First-principles data

According to r2SCAN+rVV10 on rev-vdW-DF2 geometries, an ordered monolayer of the carboxylic acid C7H6O2 (R-COOH → RCOO* + ½ H2, R = phenyl) on (111) face of bare aluminum (coverage 4.84 molecules nm⁻², 2 per surface cell) (remark: not checked against measurements) has a work function of the unfunctionalized surface of 4.16 eV. At the optB88-vdW on rev-vdW-DF2 geometries level, an ordered monolayer of the thiol C6H5F9S (R-SH → RS* + ½ H2, R = 1H,1H,2H,2H-perfluorohexyl) on (111) face of bare iridium (coverage 2.62 molecules nm⁻², 1 per surface cell) (remark: not checked against measurements; noisy by about 0.05 eV) shows a work function of the unfunctionalized surface of 5.77 eV. At the optB88-vdW on rev-vdW-DF2 geometries level, an ordered monolayer of the alkyne C6H10 (R-C≡CH → RCC* + ½ H2, R = butyl) on (111) face of bare gold (coverage 5.49 molecules nm⁻², 2 per surface cell) (remark: not checked against measurements; noisy by about 0.05 eV; without the herringbone reconstruction) shows a work function of the unfunctionalized surface of 5.49 eV. At the r2SCAN+rVV10 on rev-vdW-DF2 geometries level, an ordered monolayer of the carboxylic acid C5H10O2 (R-COOH → RCOO* + ½ H2, R = butyl) on bare Ti(0001) (3.85 molecules per nm², 2 per cell) (remark: not checked against measurements; r2SCAN+rVV10's magnetism here may be an artefact) shows a work function of the unfunctionalized surface of 4.62 eV.